Relaxed structures from a DFT study of the recoil ejection of Cu from the surface of initially bare Cu(111), then modified (added H: 9.1 per nm²)

They can include metastable forms, forms that only their symmetry keeps from distorting, and reference structures, such as a clean host or a free molecule. Many lattices were held, and may come from another functional. Learned potentials proposed many of the starting structures, and made any amorphous part.

A slab (60 Cu and 6 H atoms), relaxed in r2SCAN with the first 24 atoms held:
66
Lattice="8.7209 0 0 -4.3605 7.5525 0 0 0 23.2" pbc="T T F"
Cu 2.907 0 2
Cu 7.267 0 2
Cu 0.727 1.259 2
Cu 5.087 1.259 2
Cu -1.454 2.518 2
Cu 2.907 2.518 2
Cu 0.727 3.776 2
Cu 5.087 3.776 2
Cu -1.454 5.035 2
Cu 2.907 5.035 2
Cu -3.634 6.294 2
Cu 0.727 6.294 2
Cu 1.454 0 4.056
Cu 5.814 0 4.056
Cu -0.727 1.259 4.056
Cu 3.634 1.259 4.056
Cu 1.453 2.518 4.056
Cu 5.814 2.518 4.056
Cu -0.727 3.776 4.056
Cu 3.634 3.776 4.056
Cu -2.907 5.035 4.056
Cu 1.453 5.035 4.056
Cu -0.727 6.294 4.056
Cu 3.634 6.294 4.056
Cu 2.177 1.253 6.115
Cu 6.537 1.253 6.12
Cu -0.004 2.512 6.114
Cu 4.356 2.511 6.12
Cu 2.177 3.77 6.12
Cu 6.537 3.771 6.114
Cu -0.004 5.029 6.12
Cu 4.357 5.029 6.114
Cu -2.184 6.288 6.12
Cu 2.177 6.288 6.115
Cu -0.003 7.547 6.114
Cu 4.356 7.546 6.12
Cu 0.725 1.255 8.215
Cu 5.087 1.255 8.198
Cu 2.903 2.516 8.198
Cu 7.265 2.514 8.202
Cu 0.727 3.772 8.198
Cu 5.085 3.773 8.215
Cu -1.457 5.033 8.198
Cu 2.905 5.032 8.202
Cu 0.725 6.29 8.215
Cu 5.087 6.29 8.198
Cu -1.456 7.549 8.202
Cu 2.903 7.551 8.198
Cu 3.629 1.251 10.195
Cu -0.731 3.769 10.195
Cu 3.629 6.286 10.195
Cu 7.993 1.252 10.338
Cu 1.449 2.509 10.339
Cu 5.809 2.513 10.339
Cu 3.632 3.77 10.338
Cu 1.449 5.03 10.339
Cu 5.809 5.026 10.339
Cu -0.728 6.287 10.339
Cu -2.912 7.548 10.339
Cu 1.449 7.544 10.339
H 0.713 1.236 11.27
H 6.541 1.259 11.256
H 2.18 3.776 11.256
H 5.074 3.753 11.269
H -2.18 6.294 11.256
H 0.713 6.271 11.27
